Simulation summary

Task: estimate the PBEsol result for MgZn5Se3Te3 (P3m1, #156).
Answer: cell parameter a 4.158 Å and lattice constant c 20.72 Å

Task: estimate the PBE+D3(BJ) result for a sheet of Al2TeSe (R3m) (4 layers) (remark: doubtful).
Answer: valence band maximum below the vacuum level 5.25 eV

Task: estimate the PBE result for a neutral H monovacancy in SrHBr (P4/nmm, #129) (pure-element reservoirs, 24-atom supercell) (remark: doubtful: it includes the strain energy of another functional's geometry).
Answer: E_form 1.31 eV

Q: What does PBE+D3(BJ) give for Ta2Pt2SSe7 (Pm)?
A: The mean atomic volume is 20.6 Å^3/atom.

Q: What does vdW-DF2 give for a (1 1 0) slab of vanadium nitride (V2N) (I4_1/amd, #141) (7.0 Å thick layer)?
A: The density of electronic states g(E) within roughly 0.2 eV on either side of the Fermi level is 0.958 states/eV per atom.

Q: What does PBE give for a neutral Zn monovacancy (4-fold site) in CaZn2AsBi (P3m1, #156) (30-atom supercell)?
A: The density of electronic states g(E) within roughly 0.4 eV on either side of the Fermi level is 0.171 states/eV per atom.

Task: estimate the r2SCAN result for mercury zinc selenide (HgZn3Se4) (Cm, #8).
Answer: average distance from Se to its 4 nearest neighbors 2.513 Å

Q: What does LDA give for a (001)-cut slab of iridium germanide (IrGe) (thickness: approx. 9 Å)?
A: The work function φ is 4.85 eV.

Task: estimate the PBE result for the (110) surface of RuFe2Ni (P4/mmm) (4.2 Å film).
Answer: density of electronic states g(E) within roughly 0.2 eV on either side of the Fermi level 1.498 states/eV per atom, spin polarisation in the vicinity of the Fermi level -13.20 % and largest single-site spin moment (m_max) 2.759 μ_B

Q: What does r2SCAN give for a neutral Hf monovacancy (site 1 of 3) in Hf3Zr2C2N3 (Cm, #8) (pure-element reservoirs, 30-atom supercell) (remark: doubtful: it includes the strain energy of another functional's geometry)?
A: The E_form is 5.03 eV.

Q: What does MACE-MPA-0+D3(BJ) (machine-learned potential) give for a neutral In-on-Ga antisite in In3GaP4 (P1) (32-atom cell, from the pure elements)?
A: The E_form is 0.35 eV.

Task: estimate the optB86b-vdW result for WSSe (R3m, #160).
Answer: electron effective mass 0.49 m_0